Calculated properties

We ran DFT-r2SCAN on K2 P2 Pt1 (space group Cmcm, No. 63) and found that its mass density is 4.21 g/cm3, its E_hull (compound itself excluded from the hull) is 20 meV/atom and its atomization energy per atom is 3.49 eV atom⁻¹.
When Mg1 S2 Yb1 (space group P3m1, No. 156) is calculated with DFT-r2SCAN, the mass density is 4.76 g/cm3 and the atomization energy per atom is 4.32 eV atom⁻¹.